First-principles data

Compound, Space group, Functional, Compression modulus [GPa], experiment
Li4BaSb2, "R-3m, rhombohedral", r2SCAN+rVV10, 31, -
KCuO2, Cmcm, DFT-r2SCAN, 41, -
Ir3Zn2Si, "P-3m1, trigonal", DFT-r2SCAN, 259, -
ScWO4, "Cmmm, orthorhombic", r2SCAN+U, 218, -
SrTeO4 (strontium tellurate), "I41/a, tetragonal", DFT-r2SCAN, 74, -
diamond cubic elemental silicon, "Fd-3m, cubic", DFT-r2SCAN, 97, bulk modulus = 98 GPa (isothermal)
Zr9Mo4O3, P63/mmc, DFT-r2SCAN, 165, -
cupric molybdate-III, -, r2SCAN+U, 110, "bulk modulus = 68 GPa (γ, third-order Birch-Murnaghan fit, B' = 3.1, high-pressure powder XRD)"